crystal  symmetry  case  method  result
cubic HfMnIr2  Fm-3m  Rh_{Ir}, 1-in-16 replacement  r²SCAN  lattice constant a 6.331 Å; avg. dopant–NN distance (8 neighbors) 2.737 Å; change in average atomic volume -0.070 %
triclinic CdHg7S3Te5  P1  -  r²SCAN  lattice constant a 4.484 Å; lattice parameter b 7.765 Å; lattice parameter c 15.43 Å
triclinic In7PAs6  P1  Si_{As} (site 2 of 6), 1-in-12 replacement  r²SCAN  lattice constant a 4.262 Å; lattice parameter b 7.447 Å; lattice parameter c 12.97 Å; avg. dopant–NN distance (4 neighbors) 2.580 Å; change in average atomic volume -0.211 %
trigonal Co2Pd7Ni5  P3m1  Ag_{Ni} (site 5 of 5), 20% Ag doping  r²SCAN  lattice constant a 2.698 Å; lattice parameter c 30.12 Å; avg. dopant–NN distance (12 neighbors) 2.761 Å; change in average atomic volume 3.642 %